Calculated properties

clean (0001) surface of ruthenium, inhibitor layer of FC6H4NH2 (bound by FC6H4NH2 → C6H5NF* + ½ H2), 1.57 nm² cell | RPBE//r²SCAN+rVV10 (remark: r2SCAN+rVV10 missed its lab check on layers' densities and losses) | saturated surface coverage, with filling stopped when sites run out or the energy gain per further molecule is more than 2.0 eV below that of the first 3.2 molecules per nm²
cubic diamond (C), substitutional Sb impurity (Sb_C), neutral, 1 unpaired electron | HSE06 (partly with r²SCAN force constants) + T-matrix and Boltzmann transport (remark: the same calculation in r2SCAN missed its lab check; leaves out scattering by the defect's spin or reorientation; rough, as its electronic state depends on the k-points; the force constants are rough) | concentration of defects at which the phonon thermal conductivity at 300 K falls by 10% 8.2e+17 per cm³ | concentration of defects at which the phonon thermal conductivity at 300 K falls by 50% 1.3e+19 per cm³
monoclinic HfO2 (space group P21/c), interstitial Mo, charge -3, spin 1/2, about C1 symmetry, nucleus: Hf with 7 O at 2.06 to 2.34 Å and 1 Mo at 2.73 Å, 2.73 Å from the atom with the most spin | HSE06 (remark: hardly checked against measurements for such a metal; this charge is never the stable one; the orbital term is left out, and may be large; the isotropic part lacks core polarization) | smallest-magnitude principal value of the ¹⁷⁷Hf hyperfine tensor 32.5 MHz | intermediate-magnitude principal value of the ¹⁷⁷Hf hyperfine tensor 33.6 MHz | ¹⁷⁷Hf HFC principal value A_ii (greatest in magnitude) 41.6 MHz
aqueous reaction of the OH⁻ anion with Zn(OH)(H₂O)₂-OIn(OH)₂(H₂O) (a model cluster for oxides of In, Ga, Zn or Sn, including IGZO and ITO) that breaks the Zn-O bond, 3 further explicit waters, etchant at 1 mol/L, hydrolysis | ωB97M-V/SMD//B3LYP-D4 (remark: this method missed its lab check; the metal has fewer neighbors than in many solids, so may react far more easily than its film; the metal may hold too few waters; ωB97M-V's barriers on metals are below measured ones; forms with a further bridge, which can be much lower, were left out) | Gibbs free energy barrier at 25 °C (largest rise from the reactants or any preceding minimum) 47.8 kJ/mol | common logarithm of the transition-state theory (TST) rate per bond per second in 1 molar etchant at 25 °C 4.4
gaseous Ru(OAc)3⁺, triplet, cation of: tris(acetato)ruthenium | B2GP-PLYP-D3(BJ)//ωB97X-D3(BJ) (remark: the singlet is spin-contaminated, so the true gap is probably about twice this) | singlet–triplet electronic energy gap (E_S − E_T) 0.39 eV
a-In-Ga-Zn-O (In:Ga:Zn = 1:4:1) containing an O_i defect, at a site where it rests at charge 0 as a peroxide ion, with O bonded to Ga at 1.92 Å, Ga at 1.95 Å, and O bonded to Ga at 2.03 Å, Zn at 2.06 Å | DD-PBE0 (remark: a learned potential made the glass; not checked against measurements, and a related check on crystals missed; a single hole may be bound too weakly; one site in one model) | E_CBM - E(0/-) 1.15 eV | E_CBM - E(-/2-) 1.75 eV | E(0/-) - E_VBM 3.02 eV | E(-/2-) - E_VBM 2.41 eV
Si3Ge (P-4m2) with P on 4.17% of the Si sites (1.5×10²¹ cm⁻³), ordered alloy, periodic array of neutral dopants, site beside 4 Si, at the undoped r2SCAN lattice, site symmetry -42m, no spin-orbit coupling | HSE06 on r²SCAN geometries (remark: this method missed its lab check; another form is close in energy, and other methods may prefer it) | theoretical ΔE_g on doping (host-like band edges) 0.015 eV
tungstenite (WS₂) (space group P6₃/mmc), C interstitial defect (Cᵢ) | HSE06 (remark: a lower state may be missing; this method missed its lab check) | E(0/-) - E_VBM 0.69 eV | E_CBM - E(0/-) 0.90 eV | E(-/2-) - E_VBM 1.24 eV | E_CBM - E(-/2-) 0.35 eV
clean RuAl(110) surface, surface Ru atom (bonded to 6 Al and 4 Ru, and to Cl of the adsorbate; 0.1 Å above the adsorbate-free surface's top heavy atom; one of 2 alike) beside intact adsorbed SiHCl3, coverage 1.00 per nm² | PBEsol ΔSCF on r²SCAN+rVV10 geometries (remark: its lab check passed, but had no case like this; at best metastable, as a reacted form is lower) | E_B(Ru 3d5/2) − E_B(substrate Ru 3d5/2) 0.03 eV
Cu₂O (space group Pn3̄m), diffusion of interstitial Zn, path: the lowest for long-range travel, charge 0 | DD-r²SCAN (remark: not checked against measurements) | E_m 0.75 eV
solute Co atom at the (111) pure twist boundary (Σ7 CSL) in fcc Cu, substituting on the most open Cu site, one solute atom per 1.16 nm² | r2SCAN (remark: this method missed its lab check) | segregation energy relative to a substitutional site in bulk Cu (negative = favorable segregation) 0.03 eV
bulk TiO2 (space group I41/amd), etch reaction TiO2(s) + 4 Hhfac(g) → Ti(hfac)4(g) + 2 H2O(g) | RPBE//r²SCAN+rVV10 (remark: only r2SCAN+rVV10 has a lab check's verdict) | overall reaction energy, normalized per atom removed 0.89 eV
Si(100)-(2×1), with one H on each dimer atom, band of the skeletal bend at N bonded to two C and Si (mixed with the motion of the slab's own bonds; one mode per cell) at the reacting site after the step Si-H* + Hf(NEtMe)4 → Si-NEtMe* + HfH(NEtMe)3, 1.2 nm² cell | PBEsol (remark: not checked against measurements; the product may have lower forms; less sure, as it couples to atoms that were held; rough, from few k-points) | IR band intensity per simulation cell (sum over both field directions parallel to the surface) 28 km/mol
an isolated pair of neutral F atoms, lowest electronic state found, relative to the separate atoms | scalar-relativistic r²SCAN (remark: not checked against measurements) | two-body interaction energy at 0.3 Å separation 862.0 eV | two-body interaction energy at 0.35 Å separation 596.4 eV | two-body interaction energy at 0.4 Å separation 417.5 eV | two-body interaction energy at 0.45 Å separation 295.1 eV | two-body interaction energy at 0.5 Å separation 210.9 eV | two-body interaction energy at 0.6 Å separation 109.3 eV
dissociative electron capture by gaseous CHF₂O to give COF₂ + H⁻, parent molecule: difluoromethoxy radical | r²SCAN-D4//ωB97X-D3(BJ) (remark: not checked against measurements) | thermochemical threshold E_th(0 K) -0.39 eV
gaseous Nb(SiH3)Cl4, name: tetrachloro(silyl)niobium | ωB97M-V without VV10//ωB97X-D3(BJ) | dipole moment μ 0.46 D
bare β-Si3N4(0001), surface Si atom (bonded to 3 N, and to Cl of the adsorbate; 0.3 Å below the adsorbate-free surface's top heavy atom) beside reacted SiCl4 (split into Cl3Si (on N and Si) and Cl (on Si)), coverage 0.67 per nm² | r²SCAN ΔSCF on r²SCAN+rVV10 geometries (remark: its lab check passed, but had no case like this; the surface is metastable, as it has a lower form; other products may be lower) | BE(Si 2p3/2) relative to E_vac of the surface prior to adsorption (single-line experimental calibration) 107.32 eV | E_B(Si 2p3/2) − E_B(substrate Si 2p3/2) 0.51 eV | initial-state contribution to the Si 2p3/2 core-level shift relative to the substrate peak 0.57 eV | screening component of the substrate-referenced silicon 2p3/2 binding-energy shift -0.06 eV
free pair of neutral calcium and iridium atoms, lowest electronic state found | scalar-relativistic r²SCAN | energy of the next electron configuration found above the lowest at 0.3 Å separation 0.17 eV | energy of the next electron configuration found above the lowest at 0.35 Å separation 0.51 eV | energy of the next electron configuration found above the lowest at 0.4 Å separation 0.60 eV | energy of the next electron configuration found above the lowest at 0.45 Å separation 0.84 eV | energy of the next electron configuration found above the lowest at 0.5 Å separation 0.50 eV | energy of the next electron configuration found above the lowest at 0.6 Å separation 0.43 eV
free pair of neutral silver and osmium atoms, lowest electronic state found, head-on collision, by centre-of-mass energy | scalar-relativistic ωB97M-V (remark: not checked against measurements; lacks spin-orbit coupling, which matters here) | closest-approach distance at 1 eV 2.089 Å | closest-approach distance at 3 eV 1.962 Å | closest-approach distance at 10 eV 1.739 Å | closest-approach distance at 30 eV 1.484 Å | closest-approach distance at 100 eV 1.207 Å
reaction of the OH⁻ anion with GeH(OH)₂–SiH₃ (model compound for SiGe) that cleaves the Ge–Si linkage in water, 3 further explicit waters, etchant at 1 mol/L, associative path | LC-ωPBE-D3(BJ)/SMD//B3LYP-D4 (remark: this method missed its lab check; the change with temperature is unreliable; ωB97M-V's barriers for Ge and SiGe are far above those from measured etch rates) | common logarithm of the transition-state theory (TST) rate per bond per second in 1 molar etchant at 80 °C -3.2
fourth transition state in the aqueous cleavage of the Si-N bond of SiF3-N(SiH3)2 (a cluster model of silicon nitride) by water (helped by F⁻), 3 further explicit waters, etchant at 1 mol/L, associative path; at this point: Si-F breaks and H transfer | B3LYP-D4/C-PCM | Si–N distance to the leaving group 1.791 Å | imag. freq. (abs. value) 230 cm-1
Al(CH₃)F* → AlF* + CH₃* on Al/Ni-terminated NiAl(110) | RPBE//rev-vdW-DF2 (remark: this method puts whole depositions too far uphill) | ΔE_rxn (species adsorbed separately) 0.88 eV
Si₄O₅N₂/Si(001) interface, O atom (bonded to 2 Si at 1.64 Å with an angle of 154°; 2.6 Å from the defect's centre; 3.5 Å into the amorphous Si4O5N2 from the interface) at an O vacancy (charge 0; 4.8 Å into the amorphous Si4O5N2 from the interface) in a stack | HSE06 ΔSCF (remark: atoms' shifts narrowly missed their lab check; one small model of the interface) | O 1s CLS vs. mean BE inside defect-free a-Si₄O₅N₂ -0.25 eV
low-density non-crystalline SiO₂, one N2 molecule, at one cell's lowest site, centred 3.29 Å from the nearest atom of the undisturbed glass, closest contact N to O 3.29 Å | r²SCAN on r²SCAN+rVV10 geometries (remark: not checked against measurements; the glass is a bond-switching model) | incorporation energy relative to the isolated gas species (negative if bound) -0.08 eV